Computed values

| crystal | symmetry | system | method | remark | result |
|---|---|---|---|---|---|
| SrPtAlGaSi | C2 | - | SG4 | - | DOS within ~0.4 eV of EF 0.375 states/eV per atom; formation energy referenced to the I4mm phases of SrPtAl2Si and SrPtGa2Si 5.568 meV/atom |
| ordered Ta0.75Nb0.25 | P4/mmm | neutral tantalum vacancy defect (next to 4 Nb and 4 Ta), 32 atoms per supercell | mBEEF | doubtful | DOS within ~0.4 eV of EF 1.206 states/eV per atom |
| V6GeSb | Pm-3 | neutral nitrogen in an interstitial position, 32 atoms per supercell | DFT-r2SCAN | - | DOS within ~0.4 eV of EF 0.828 states/eV per atom |
| CdSnBi2 | I-42d | neutral cadmium vacancy defect, 32 atoms per supercell | DFT-r2SCAN | doubtful | DOS within ~0.4 eV of EF 0.347 states/eV per atom |